First-principles data

1. post-reactive complex for HfI$_{4}$ + SiCl(OSiH$_{3}$)$_{3}$ → HfClI$_{3}$ + SiI(OSiH$_{3}$)$_{3}$ (gas phase), singlet; second reactant: a molecular model of a chloride; surface modeled: silica: ωB97X-D3(BJ) Hf-I distance (bond that the reaction breaks) 3.06 Å, Hf-I Mayer bond order (bond that the reaction breaks) 0.38, Si-Cl distance (bond that the reaction breaks) 3.63 Å, Si-Cl Mayer bond order (bond that the reaction breaks) 0.02, Hf-Cl distance (bond that the reaction forms) 2.39 Å, Hf-Cl Mayer bond order (bond that the reaction forms) 1.05
2. gaseous HfI3: PBE0-D3(BJ) Hf-I distance (centre to ligand) 2.665 Å, intrinsic atomic orbital charge on the central Hf 0.73 e, Bader charge on the central Hf 1.67 e
3. pre-reaction complex in the gas-phase reaction of HfI$_{4}$ with SiF(OH)(OSiH$_{3}$)$_{2}$ to give Hf(OSiF(OSiH$_{3}$)$_{2}$)I3 and HI, singlet; second reactant: a molecular model of a silanol beside a fluoride; surface modeled: silica: ωB97X-D3(BJ) Hf-I distance (bond that the reaction breaks) 2.71 Å, Hf-I Mayer bond order (bond that the reaction breaks) 1.04, H-O distance (bond that the reaction breaks) 0.97 Å, H-O Mayer bond order (bond that the reaction breaks) 0.87, Hf-O distance (bond that the reaction forms) 2.31 Å, Hf-O Mayer bond order (bond that the reaction forms) 0.33
4. the reactant complex of the gas-phase reaction HfI4 + HOSiH2OSiH2OH → Hf(OSiH2OSiH2OH)I3 + HI, singlet; path: proton relay through the neighboring OH; second reactant: a molecular model of a pair of neighbouring silanols; surface modeled: silica: ωB97X-D3(BJ) Hf-I distance (bond that the reaction breaks) 2.80 Å, Hf-I Mayer bond order (bond that the reaction breaks) 0.91, H-O distance (bond that the reaction breaks) 0.97 Å, H-O Mayer bond order (bond that the reaction breaks) 0.88, Hf-O distance (bond that the reaction forms) 2.32 Å, Hf-O Mayer bond order (bond that the reaction forms) 0.36
5. HfI$_{4}$ + H → HfI$_{3}$ + HI abstraction transition state in the gas phase, doublet path: ωB97X-D3(BJ) Hf-I distance (breaking bond) 4.24 Å, Hf-I Mayer bond order (breaking bond) 0.09, H-I distance (forming bond) 1.63 Å, H-I Mayer bond order (forming bond) 0.87
6. gas-phase reaction HfI4 + Si(NH2)4 → Hf(NHSi(NH2)3)I3 + HI, second reactant: a molecular model of an amino group; surface modeled: silicon nitride: ωB97X-D3(BJ) Hf-I distance (reacting bond in the first reactant) 2.64 Å, Hf-I Mayer bond order (reacting bond in the first reactant) 1.26, Hirshfeld charge on the Hf in the first reactant 0.39 e, H-N distance (reacting bond in the second reactant) 1.01 Å, H-N Mayer bond order (reacting bond in the second reactant) 0.95